First-principles data

compound; system; method; remark; result
decomposition of adsorbed CH3OH to adsorbed CH3 and adsorbed OH on the Ni(111) surface; -; rev-vdW-DF2; not checked against measurements; surface reaction energy ΔE, each adsorbate in its own cell -0.69 eV
elementary step CH3CH(CH3)NC(CH3)N* → CH3C(CH3)NC(CH3)N* + H* at the Al/Ni-terminated (110) surface of NiAl; -; rev-vdW-DF2; not checked against measurements; surface reaction energy ΔE, each adsorbate in its own cell 0.64 eV
a-Al2O3 (7.2 OH/nm²); reaction O-H* + Ru(EtCp)(dmpd) → O-Ru(dmpd)* + EtCpH (Ru(EtCp)(dmpd) = (2,4-dimethylpentadienyl)(ethylcyclopentadienyl)ruthenium), 1.11 nm² cell; ωB97M-V//r2SCAN+rVV10; "not checked against measurements; one patch of a glass that a learned potential made; the slab has a lower form"; "energy change of reaction from isolated reactants to adsorbed products 0.59 eV; ΔE_rxn (separated reactants → separated products) 1.78 eV; energy of desorption of the volatile product 1.19 eV"
surface reaction SiHN(C(CH3)(NCH(CH3)2))(CH(CH3)2)(ads) → SiN(C(CH3)(NCH(CH3)2))(CH(CH3)2)(ads) + H(ads) on Co(0001); -; RPBE//rev-vdW-DF2; not checked against measurements; surface reaction energy ΔE, each adsorbate in its own cell -0.36 eV
the reaction CH3C(O)NCH2* → CH3C(O)NCH* + H* on Ru(0001); -; rev-vdW-DF2; not checked against measurements; surface reaction energy ΔE, each adsorbate in its own cell -0.03 eV
HfO2(-111) (monoclinic, hydroxylated, terminal OH 2.3/nm², bridging OH 2.3/nm²); reaction HfCl4 → HfCl3* + Cl*, 1.31 nm² cell; rev-vdW-DF2//r2SCAN+rVV10; "not checked against measurements; other bonds change too"; energy change of reaction from isolated reactants to adsorbed products -2.39 eV
the reaction Ti(CH3NCH2)* → Ti* + CH3NCH2* on Si/Ti-terminated Ti5Si3(0001); -; optB88-vdW//rev-vdW-DF2; "this method puts whole depositions too far uphill; the program warned about an electronic state"; surface reaction energy ΔE, each adsorbate in its own cell 0.29 eV
the reaction cyclo[CH2CH2CH2CH2CH]* → cyclo[CH2CH2CH2CHCH]* + H* on Si-terminated MnP-type RhSi(011) (axes b < a < c); -; rev-vdW-DF2; not checked against measurements; surface reaction energy ΔE, each adsorbate in its own cell 0.53 eV
surface reaction C2H5(ads) + O(ads) → CH3CH(ads) + OH(ads) on Rh(111); -; rev-vdW-DF2; not checked against measurements; surface reaction energy ΔE, each adsorbate in its own cell -0.08 eV
a-SiO2 (4.1 OH/nm²); reaction O-H* + RuO4 → O-RuO3(OH)*, 1.45 nm² cell; HSE06-D3(BJ)//r2SCAN+rVV10; "not checked against measurements; its electronic state is in doubt; one patch of a glass that a learned potential made; the slab has a lower form"; energy change of reaction from isolated reactants to adsorbed products 0.64 eV
N loss from adsorbed MoNCl4 to give MoCl4* and N* on β-Mo2N(001) with Mo/N termination; -; rev-vdW-DF2; this method puts whole depositions too far uphill; surface reaction energy ΔE, each adsorbate in its own cell -0.88 eV
dissociation of adsorbed SiHCl3 into adsorbed SiHCl2 and Cl on Ni/Si-terminated NiSi(111) at a preadsorbed Si coverage of 2.6 nm⁻²; 1.16 nm² cell; r2SCAN+rVV10//rev-vdW-DF2; not checked against measurements; surface reaction energy ΔE, each adsorbate in its own cell -0.85 eV
the reaction BH3* + Br* → BH2* + HBr* on Mo(110) precovered with 6.2 Br per nm²; 1.12 nm² cell; r2SCAN+rVV10//rev-vdW-DF2; not checked against measurements; surface reaction energy ΔE, each adsorbate in its own cell 2.06 eV
elementary step AlH(CH3)* → Al(CH3)* + H* at the Al/Ir-terminated (110) surface of IrAl; -; optB88-vdW//rev-vdW-DF2; "this method puts whole depositions too far uphill; a bond is so stretched that an adsorbate may be little more than its pieces"; surface reaction energy ΔE, each adsorbate in its own cell -0.09 eV
amorphous Si3N4 with 4.3 NH2 and 4.3 NH per nm², carrying the product of Mo(PhEt)2 → Mo(PhEt)* + PhEt; reaction Mo(PhEt)* + H2 → MoH(PhEt·H)*, 1.16 nm² cell; rev-vdW-DF2//r2SCAN+rVV10; "not checked against measurements; its edge-sharing tetrahedra may be unusually reactive; one patch of a glass that a learned potential made; other bonds change too; the path runs on past a lower product; the precursor's own reaction is doubtful; the reference surface relaxed to a lower form; the slab has a lower form"; energy change of reaction from isolated reactants to adsorbed products 0.56 eV
a-BN (sp²); reaction B-N + HF → B-F + H-N of one molecule with one B-N bond, at one 1.44 Å bond picked as typical, with the attacked B bonded to 3 N, and the leaving N to 3 B at angles of 104° and 120° to the bond; rev-vdW-DF2 on r2SCAN+rVV10 geometries; "the same calculation in r2SCAN+rVV10 missed its lab check on reaction energies; the glass is a bond-switching model; the molecule falls apart with no barrier"; reaction energy relative to the gas-phase molecule and the pristine glass (negative = exothermic) -0.67 eV
AlN(10-10) with adsorbed NH2 (one per top Al) and H (one per top N); "reaction N-H* + N-Hf(NH2)3* → (N)2Hf(NH2)2* + NH3 (condensation; following N-H* + HfCl4 → N-HfCl3* + HCl and then N-HfCl3* + NH3 → N-HfCl2(NH2)* + HCl and then N-HfCl2(NH2)* + NH3 → N-HfCl(NH2)2* + HCl and then N-HfCl(NH2)2* + NH3 → N-Hf(NH2)3* + HCl; the grafted Hf is bonded to one NH and one NH2 of the surface), 0.93 nm² cell"; HSE06-D3(BJ)//r2SCAN+rVV10; not checked against measurements; "ΔE to the non-interacting products (reaction energy) 1.45 eV; best-site reaction energy, products separated -0.30 eV; ΔE_rxn (adsorbed products, before desorption) 0.21 eV; energy required to desorb the gaseous product 1.25 eV"
Al(CH3)2* + RhCl(CO)2* → Al(CH3)2Cl* + Rh(CO)2* on RhAl(110) (Al/Rh termination); -; optB88-vdW//rev-vdW-DF2; this method puts whole depositions too far uphill; surface reaction energy ΔE, each adsorbate in its own cell -0.88 eV
clean (111) facet of Cu; reaction Ru(chd)(CO)3 → Ru(chd)(CO)2* + CO* (Ru(chd)(CO)3 = tricarbonyl(1,3-cyclohexadiene)ruthenium), 0.88 nm² cell; r2SCAN+rVV10; not checked against measurements; energy change of reaction from isolated reactants to adsorbed products -1.77 eV
Ti(CH3CH(CH2)CH3)(CH3)Cl2* → Ti(CH3)Cl2* + CH3CH(CH2)CH3* on the Al-terminated Al3Ti(110) surface; -; r2SCAN+rVV10//rev-vdW-DF2; "this method puts whole depositions too far uphill; may include the slab's own magnetism"; surface reaction energy ΔE, each adsorbate in its own cell 0.17 eV
elementary step Ti(NH3)Br4* → Ti(NH2)Br4* + H* at the N/Ti-terminated (100) surface of TiN; -; r2SCAN+rVV10//rev-vdW-DF2; this method puts whole depositions too far uphill; surface reaction energy ΔE, each adsorbate in its own cell 0.75 eV
breakdown of CHCCC already adsorbed on Al-terminated θ-CuAl2(001) into co-products CCC* and CH*; -; RPBE//rev-vdW-DF2; "not checked against measurements; the surface itself rearranges"; surface reaction energy ΔE, each adsorbate in its own cell 0.06 eV
TaN(10-11) surface reaction Ta(NH3)I* → Ta(NH3)* + I* (ε phase, N-terminated slab); -; rev-vdW-DF2; this method puts whole depositions too far uphill; surface reaction energy ΔE, each adsorbate in its own cell 0.00 eV
otherwise H-covered Si(001)-(2×1) with SB steps (rebonded); "reaction AsH2* + H* → AsH* + H2(g) (elimination from an adsorbed fragment; the group's H leaves with the other site's H) at two neighbouring rebonded atoms at a step's foot (Si-AsH2 and Si-H), 4.73 nm² cell"; rev-vdW-DF2//r2SCAN+rVV10; "not checked against measurements; the path's product lies well above the lowest"; ΔE_rxn (adsorbed products, before desorption) 1.96 eV